Computed values

formula & symmetry & case & method & remark & result & experimental value \\
\hline
isolated Li⁰–Sr⁰ atom pair & - & lowest-lying state found, unrestricted orbitals & scalar-relativistic r2SCAN & - & net number of unpaired electrons at 0.8 Å 3; net number of unpaired electrons at 0.9 Å 3; net number of unpaired electrons at 1 Å 3; net number of unpaired electrons at 1.1 Å 3; net number of unpaired electrons at 1.2 Å 3; net number of unpaired electrons at 1.3 Å 3 & - \\
isolated HfO$_2$(111) slab of 8 cation planes constructed from the rhombohedral R3 phase & - & 5.1 × 5.1 × 5.1 Å cell setting, bare surfaces identified by the as-cleaved polarization direction & r2SCAN+rVV10 & this method missed its lab check; the film left that phase as it relaxed, and what it became depends on the search & deviation of the cation interplanar spacing d_7,8 from its bulk value (planes indexed from the surface with positive polarization charge) -1.3 % & - \\
combined attack of H$_3$PO$_4$ and H$_3$O⁺ on a Si(OSiH$_3$)F$_2$-OSiH$_3$ cluster representing SiO$_2$ with Si–O bond rupture in aqueous medium & - & associative route in 1 M pre-associated etchant with 3 extra explicit solvent waters & PBE0-D3(BJ)/SMD//B3LYP-D4 & this method missed its lab check; in ωB97M-V/SMD it lies below a neighboring minimum, so is no barrier from that side & G(TS1) − G(separated reactants) for Si–O formation at 25 °C 58.3 kJ/mol; G$_{rel}$ of the 2nd TS (H transfer, 25 °C, reference: reactants at infinite separation) 43.3 kJ/mol & - \\
monoclinic HfO2(001) on amorphous SiO2 & - & Si atom (bonded to 4 O at 1.61 to 1.64 Å; 5.7 Å into the amorphous SiO2 from the interface) in a stack & HSE06 ΔSCF & atoms' shifts narrowly missed their lab check; one small model of the interface; the frozen core made Si's shifts 12% too large in test molecules & Si 2p core-electron binding energy shift (ΔCEBE), with the a-SiO$_2$ interior average set to zero 0.21 eV & - \\
hydrogenated amorphous silicon, with 10% H (modelled as H12Si108) & - & reaction Si-H + H2 → Si-H + H2 of one molecule with one Si-H bond, at one 1.49 Å bond picked as typical, with the attacked Si bonded to 1 H and 3 Si, and the leaving H to 1 Si, in the product & r2SCAN+rVV10 & a learned potential made the glass & Bader charge on the attacked Si atom 0.77 e; Bader charge q of the attacking H from the incoming molecule -0.62 e & - \\
MgCo$_6$Ge$_6$ & P6/mmm, #191 & r2SCAN-optimized geometry & HSE06 + Boltzmann transport with a constant mean free path & the same calculation in r2SCAN missed its lab check; so anisotropic that a polycrystal's value can lie far from the mean & ordinary Hall effect (OHE) coefficient in a weak a-axis magnetic field at 295 K (negative for electrons) 6.33 ×10⁻¹⁰ m³/C; low-field ordinary Hall coefficient R$_H$ at 295 K for B ∥ c -5.97 ×10⁻¹⁰ m³/C; directional mean of the ordinary Hall coefficient for ω$_{cτ}$ ≪ 1 at 295 K (R$_H$ < 0 for electrons) 2.23 ×10⁻¹⁰ m³/C & - \\
NiSi2 & Fm-3m & (310) surface & r2SCAN+rVV10//rev-vdW-DF2 & not checked against measurements & vacuum work function 4.9 eV & NiSi2 (Fm-3m): work function = 5.03 eV \\
zinc blende Al$_{0.83}$Sc$_{0.17}$N doped with 8.33% Ga on the cation sites & - & 0 GPa, Al$_{36}$Sc$_8$Ga$_4$N$_{48}$ quasirandom supercell, single configuration & r2SCAN+rVV10 & - & a 4.458 Å & - \\
the reaction Mo((CH3)3CN)(NH2)* → Mo(NH2)* + (CH3)3CN* on Mo/N-terminated β-Mo2N(001) & - & - & RPBE//rev-vdW-DF2 & the program warned about an electronic state & energy barrier for the surface reaction from the adsorbed initial state 1.71 eV & - \\
gas-phase dissociation InH2(NEtMe) → InH2 + NEtMe & - & - & ωB97M-V//ωB97X-D3(BJ) & not checked against measurements & bond dissociation energy at 0 K 2.67 eV & - \\
initially bare Ge(100), with buckled dimers (p(2×2)), after adsorbing 9.4 Br per nm² & - & removal of one surface atom as GeBr4(g), 1.28 nm² cell & r2SCAN+rVV10 & not checked against measurements; a rebuilt layer, which a real surface needn't reach; an upper bound & lowest removal energy found among the sites, with any ligands supplied by the surface 0.42 eV & - \\
aqueous cleavage of the In-O bond of In(OH)2(H2O)-OGa(OH)2(H2O) (a cluster model of an oxide of In, Ga, Zn or Sn, such as IGZO or ITO) by H3PO4 & - & 3 additional explicit waters, etchant concentration 1 mol/L, via initial coordination of the entering group to the metal & PBE0-D3(BJ)/SMD//B3LYP-D4 & this method missed its lab check; the change with temperature is unreliable; the metal has fewer neighbors than in many solids, so may react far more easily than its film; the metal may hold too few waters; ωB97M-V's barriers on metals are below measured ones; forms with a further bridge, which can be much lower, were left out & log10 of the pseudo-first-order Eyring rate constant per bond in s⁻¹ at 80 °C and 1 mol/L etchant 7.0; log10 of the pseudo-first-order Eyring rate constant per bond in s⁻¹ at 160 °C and 1 mol/L etchant 8.1 & - \\
clean Si(001)-2×1, strained by +3.0% in its plane & - & reaction C (adatom) + Si (top layer) → C (top layer) + Si (adatom) (an adatom's exchange into the top layer), 2.51 nm² cell & r2SCAN+rVV10 & not checked against measurements; a bare dimer is flat rather than buckled in some state; on this stretched face a flat dimer may be lower & Δ$_r$E -0.30 eV; reaction energy to the product at the most stable site found -0.35 eV & - \\
slab model of the orthorhombic Pca21 Hf$_{0.5}$Zr$_{0.5}$O$_2$ (010) surface (free-standing, 6 cation layers) & - & bare slab strained biaxially to +3%, with c as the polar axis and Hf planes alternating with Zr planes & r2SCAN+rVV10 & not checked against measurements & surface formation energy (mean of both faces, relative to the equally strained crystal) 2.0 J/m^2; excess energy over the strain-free bulk monoclinic polymorph (P21/c) 704.4 meV per cation; total energy of the uncleaved crystal at matching strain relative to that of undeformed monoclinic bulk (space group P21/c) 108.3 meV per cation; magnitude of the vacuum-level step across the film 0.00 eV & - \\
P at the Σ5 (001) twist grain boundary in bcc Mo & - & one solute atom per 0.99 nm² & RPBE & only its sign in r2SCAN was checked against measurements & free-surface minus interface segregation energy per solute atom (Rice-Wang, negative = embrittling), with the solute at its as-cleaved surface site -1.05 eV & - \\
amorphous InGaZnO4 & - & In atom (bonded to 5 O; to 6 O without the defect; 3.78 Å from the defect) at interstitial H (charge -1; as a hydroxyl; nearest metals Zn at 2.4 Å, Ga at 2.5 Å, Ga at 2.5 Å, In at 2.7 Å and Zn at 3.2 Å) & LAK on r2SCAN geometries & such values missed their lab check, which had only other elements; a learned potential made the glass; metals trap two of the electrons, and in HSE06 such forms are almost never as stable as charge +1; includes a lasting rearrangement of the glass; the sign means little, as η is near 1 & QCC C_Q for In-115 151 MHz & - \\
isolated He⁰–Xe⁰ atom pair & - & lowest potential curve found, separated-atom asymptote set to zero & scalar-relativistic r2SCAN & this method missed its lab check on noble gases' repulsion below 80 eV & interaction potential at an internuclear distance of 2.4 Å 0.456 eV; interaction potential at an internuclear distance of 2.6 Å 0.232 eV; interaction potential at an internuclear distance of 2.8 Å 0.116 eV; interaction potential at an internuclear distance of 3 Å 0.058 eV; interaction potential at an internuclear distance of 3.25 Å 0.024 eV & - \\
C on O's site in a stack of monoclinic HfO2(010) between TiN(001) electrodes & - & 9.3 Å from the electrode's outer plane at interface 1, in the monoclinic HfO2, at a site bonded to 3 Hf, 9.4×10¹³ per cm² & r2SCAN & one site in one model & charge state adopted at the electrode's Fermi energy -2 e; Bader charge transfer from defect to electrode, in electrons gained by the electrode -0.89; Bader partial charge of C -1.93 e; shortest interatomic distance from the C atom to a bonded neighbor, Hf 2.07 Å & - \\
single Au adatom on clean GaN(10$\bar{1}$0) & - & - & rev-vdW-DF2 & the same calculation in r2SCAN+rVV10 missed its lab check on metal adatoms & adsorption energy relative to the free atom (negative = bound) -1.998 eV & - \\
β-Si$_3$N$_4$ & P6$_3$/m, #176 & boron interstitial defect, q = +1, defect density 1×10²⁰ cm⁻³, without phonon-carrier scattering, orientational average & r2SCAN + T-matrix and Boltzmann transport & this method missed its lab check on dopants that give free carriers; the defect's scattering is probably a little low; this method makes the pure crystal's conductivity far too high & κ$_L$ (300 K, massless defect, IFC perturbation only) 108 W m⁻¹ K⁻¹ & - \\
layer of atomically adsorbed fluorine on the (131) face of C54 TiSi$_2$ terminated by Si and Ti (indexed with a < b < c) & - & 1.11 nm² surface supercell & rev-vdW-DF2 & - & surface work function at 0.9 adsorbates/nm² 4.88 eV; Bader net charge per adsorbed species (mean) at 0.9/nm² -0.65 e; surface work function at 3.6 adsorbates/nm² 5.86 eV; Bader net charge per adsorbed species (mean) at 3.6/nm² -0.68 e; surface work function at 5.4 adsorbates/nm² 6.07 eV; Bader net charge per adsorbed species (mean) at 5.4/nm² -0.73 e & - \\
α-cristobalite SiO$_2$(101) slab with single (Q3) silanols at a coverage of 4.9 nm⁻² & - & O atom (in Cl3H2Hf2O3; bonded to 2 Hf) of the adsorbed product of the step Hf-O-H* + HfCl4 → Hf-O-HfCl3* + HCl (earlier: HfCl4 binds at O-H and loses Cl as HCl, then H2O replaces the grafted group's Cl with OH, releasing HCl (three times)), surface coverage 0.61 nm⁻² & r2SCAN on r2SCAN+rVV10 geometries & the product may have lower forms & ground-state Bader charge of O -1.21 e; Bader charge on core-ionised O, counting the hole's positive charge -0.72 e; change in adsorbate Bader electron population from the ground state to the core-hole state (overestimates electron transfer) 0.14 & - \\
the gas-phase dissociative electron attachment e⁻ + AsH2(NHtBu) → AsH(NHtBu) + H⁻ & - & - & r2SCAN-D4//ωB97X-D3(BJ) & not checked against measurements & 0 K thermochemical limit for the reaction 2.05 eV & - \\
Si-doped antipolar orthorhombic Pbca Hf$_{0.5}$Zr$_{0.5}$O$_2$ with 6.25% of the cation sites occupied by Si & - & epitaxially strained to the (001) plane of the polar phase at 0% biaxial strain, in its own lowest-energy orientation, single Hf$_{15}$Zr$_{15}$Si$_2$O$_{64}$ SQS & HSE06 on r2SCAN+rVV10 geometries & not checked against measurements & calculated electronic band gap (counting any defect levels) 5.3 eV & - \\